At the DFT-LDA level, a neutral vacant Ga site (VGa) (site 6 of 7) in Ga7P3As3Sb in Cm (supercell size: 42 atoms) (remark: doubtful) shows a total spin moment m_s of the cell of 0.223 μB and a maximum local spin moment of 0.068 μB.
According to PET-OMat-S (machine-learned potential), ordered BaSb0.25As0.75 in P1 has a ΔE_f of -0.96 eV/atom.
According to HSE, a substitutional Ti impurity at the Ni site (TiNi) in CuAl2-type Ta2Ni (substitution level 1/8) has a ΔE_sub of 1.84 eV.
At the GGA-PBEsol level, the (110) surface of GdCrO4 in I41/amd (7.6 Å film) shows a magnetic moment of 1.33 μ_B/atom.
According to HISS, the (1 0 0) surface plane of Ti7Rh in Immm (t_film = 6.1 Å) has a calculated bandgap energy of 0.00 eV.
According to r²SCAN, a neutral vacant Ba site (VBa) in BaRh2Zn2 in I4/mmm (supercell size: 25 atoms) has a density of states N(E) averaged over approximately E_F ± 0.4 eV of 0.570 states/eV per atom.
According to r²SCAN, the (10-11) surface plane of FeNi6 in R-3 (t_film = 8.2 Å) has a WF of 4.44 eV.
According to r²SCAN, a neutral vacant Zn site (VZn) in Sr2ZnGeN in P-1 (pure-element reservoirs, 30-atom supercell) has an E_f of -0.18 eV.
According to r²SCAN, a substitutional As impurity at the P site (AsP) (next to 1 B) in InAlBP3 in P3m1 (substitution level 1/27) has a ΔE_sub of 0.51 eV.
According to r²SCAN, a substitutional P impurity at the Sb site (PSb) in Zr5TaSb2 in C2/c (substitution level 1/8) has a unit cell dimension a of 12.51 angstrom, a lattice parameter b of 11.17 angstrom, a c-axis lattice parameter of 5.646 angstrom, an average distance from the dopant site to its 10 nearest neighbors of 3.010 angstrom and a ΔV/V (per-atom volumes) of -1.502 %.
At the HSE level, a neutral Sr-on-Ca antisite defect (SrCa) (site 2 of 2) in SrCa2YSe4 in P2/m (pure-element reservoirs, 32-atom supercell) (remark: doubtful: it includes the strain energy of another functional's geometry) shows an E_f of 0.13 eV.
At the GGA-PBEsol level, RaSb2O6 in C2/m (remark: doubtful: the cell isn't fully relaxed) shows an effective mass of electrons of 0.38 m0.